Computed values

OH-terminated m-HfO2(-111) (terminal OH: 2.3 nm⁻², bridging OH: 2.3 nm⁻²), Hf atom (in C6H16HfN2; bonded to 2 N, and to 3 O of the surface) of the adsorbed product of the step O-H* + O-Hf(NEtMe)3* → (O)2Hf(NEtMe)2* + HNEtMe (earlier: Hf(NEtMe)4 binds at O-H and loses NEtMe as HNEtMe), coverage 0.76 per nm² by HSE06 ΔSCF on r²SCAN+rVV10 geometries (remark: its lab check passed, but had no case like this; the product may have lower forms; less sure for a transition metal in a compound) -> Hf 4f7/2 CLS relative to the substrate component -0.76 eV
clean RuAl(110), Hf atom (in Cl3Hf; bonded to 3 Cl, and to 2 Ru and Al of the surface) of reacted HfCl4 (split into Cl3Hf (on Al and Ru) and Cl (on Al and Ru)), coverage 1.00 per nm² by PBEsol ΔSCF on r²SCAN+rVV10 geometries (remark: not checked against measurements; other products may be lower; less sure for a transition metal in a compound) -> Hf 4f7/2 CLS relative to Hf coordinated to 4 Cl in an isolated HfCl4 molecule, with the pre-adsorption surface work function added -3.72 eV
amorphous SiO2 with 4.1 Si-CH3 per nm², Hf atom (in HfI3; bonded to 3 I, and to O of the surface) of reacted HfI4 (split into HfI3 (on O) and I (on Si)), coverage 0.69 per nm² by r²SCAN ΔSCF on r²SCAN+rVV10 geometries (remark: not checked against measurements; one small patch, and a learned potential made the glass; other products may be lower; less sure for a transition metal in a compound) -> Hf 4f7/2 binding energy shift relative to Hf bonded to 4 I in gas-phase HfI4 -1.17 eV, initial-state Hf 4f7/2 chemical shift referenced to Hf bonded to 4 I atoms in the free HfI4 molecule -0.83 eV, final-state effect on the Hf 4f7/2 core-electron binding energy shift from Hf bonded to 4 I in gaseous HfI4 -0.34 eV
Mo(110)-(2×1) with 0.5 ML of O in threefold hollow sites, Hf atom (bonded to 4 N, and to 2 O of the surface) of intact adsorbed Hf(NMe2)4, coverage 0.89 per nm² by RPBE ΔSCF on r²SCAN+rVV10 geometries (remark: not checked against measurements; partly dissociated, with a bond stretched by over 18%; at best metastable, as a reacted form is lower; less sure for a transition metal in a compound) -> core-level Hf 4f7/2 binding-energy shift (relative to Hf bonded to 4 N in gaseous Hf(NMe2)4, after adding the adsorbate-free surface's work function) 0.65 eV
NH2/NH-terminated β-Si3N4(0001) with 6.0 NH2 nm⁻² and 6.0 NH nm⁻², Hf atom (bonded to 4 O, and to N of the surface) of intact adsorbed Hf(OEt)4, coverage 0.67 per nm² by PBEsol ΔSCF on r²SCAN+rVV10 geometries (remark: not checked against measurements; less sure for a transition metal in a compound) -> core-level Hf 4f7/2 binding-energy shift (relative to Hf bonded to 4 O in gaseous Hf(OEt)4) -1.27 eV
bare W(110), Hf atom (bonded to 4 N) of intact adsorbed Hf(NMe2)4, coverage 0.88 per nm² by RPBE ΔSCF on r²SCAN+rVV10 geometries (remark: not checked against measurements; at best metastable, as a reacted form is lower; less sure for a transition metal in a compound) -> core-level Hf 4f7/2 binding-energy shift (relative to Hf bonded to 4 N in gaseous Hf(NMe2)4, after adding the adsorbate-free surface's work function) -0.39 eV
AlN(10-10) fully covered with Al-NH2 and N-H groups (one NH2 per top Al, one H per top N), Hf atom (in H4HfN2; bonded to 2 N, and to 3 N of the surface) of the adsorbed product of the step N-H* + N-Hf(NH2)3* → (N)2Hf(NH2)2* + NH3 (earlier: HfCl4 binds at N-H and loses Cl as HCl, then NH3 replaces the grafted group's Cl with NH2, releasing HCl (three times)), coverage 1.08 per nm² by HSE06 ΔSCF on r²SCAN+rVV10 geometries (remark: not checked against measurements; the product may have lower forms; less sure for a transition metal in a compound) -> Hf 4f7/2 binding energy shift relative to Hf bonded to 4 Cl in gas-phase HfCl4 -4.22 eV
clean amorphous InGaZnO4, Hf atom (bonded to 3 N and 5 C, and to O of the surface) of intact adsorbed HfCp(NMe2)3, coverage 0.86 per nm² by HSE06 ΔSCF on r²SCAN+rVV10 geometries (remark: not checked against measurements; one small patch, and a learned potential made the glass; less sure for a transition metal in a compound) -> shift in Hf 4f7/2 binding energy from that of Hf bound to 3 N and 5 C in tris(dimethylamido)cyclopentadienylhafnium vapour 1.45 eV